Simulation summary

CaAuZn2Sn (space group I4mm) by vdW-DF-C09 (remark: doubtful: it relaxed to a cell whose proportions differ from the given one's by over 8%) → volume 20.9 Å³/atom
Cd4MgS3Te2 (space group No. 160) by SevenNet-0+D3(BJ) (machine-learned potential) → incompressibility 48 GPa